Calculations on aqueous Si–N cleavage in a silicon nitride cluster model (ring SiF2NH(SiH2NH), site SiF2-NH, etchant H3PO4) (associative attack at 1 molar etchant, with 3 more water molecules included explicitly) with ωB97M-V/SMD//B3LYP-D4 (remark: this method missed its lab check) yield an E_elec(RC) rel. to isolated reactants of -29.0 kJ/mol, an electronic energy of formation of the first intermediate (adduct) from the isolated reactants of -34.6 kJ/mol, an electronic energy of the second transition state (2 hydrogen transfers) with respect to the isolated reactants of -25.4 kJ/mol, an electronic energy change on forming the second intermediate (an adduct) from the isolated reactants of -131.5 kJ/mol, a TS3 electronic energy (H transfer, vs. free reactants) of -100.7 kJ/mol and a ΔE(IM3, adduct) relative to separated reactants of -110.3 kJ/mol.
With PBEsol, we obtain for an individual O atom on the (110) surface of Ir (remark: the same calculation in r2SCAN+rVV10 missed its lab check on barriers) a ΔE_hop, easy direction of 0.879 eV and a hopping diffusion barrier along the second easiest direction of 1.192 eV.
Calculations on the etch step (*O)3Si(OH) + HF(g) + H2O(g) → (*O)2SiF(OH) + *OH + H2O(g) (HF breaking the Si-O back bond, with H2O as the proton's relay) on amorphous SiO2 terminated with free OH groups at 1.4 per nm² (initial d(Si-O) = 1.62, 1.64, 1.64, 1.66 Å at the reacting Si, 1.66 Å bond broken, cell area 1.45 nm²) with HSE06-D3(BJ)//r2SCAN+rVV10 (remark: one patch of a glass that a learned potential made; one site of one small amorphous model; the surface is metastable, as it has a lower form) yield a calculated band gap of the thin slab before the reaction step, including surface states of 6.89 eV, a pre-reaction highest occupied energy level of the slab with respect to vacuum of -8.95 eV, a slab conduction band minimum (CBM) including surface states, relative to vacuum, before reaction of -2.05 eV, a calculated post-step slab gap (thin slab, incl. surface states, free of gaseous products) of 7.11 eV, a position of the slab's highest occupied electronic level after the step and loss of any gaseous product (vacuum level set to zero) of -8.60 eV and a vacuum-aligned lowest unoccupied level of the product slab, free of gaseous products of -1.49 eV.
Calculations on Sn on Bi's site in rhombohedral Bi2Se3 (R-3m) with DD-RSH-CAM yield a nearest-neighbour Sn–Se distance, charge state +1 of 2.68 angstrom and an off-centre displacement of the Sn atom at charge +1 of 0.17 angstrom.